STF-framework SiO2 at a temperature of 320 K and a pressure of 2 bar, 5% Cl2/N2 mixture, pressure swing down to 0.02 bar / VASP (rev-vdW-DF2) / delta loading: 0.570 mmol/g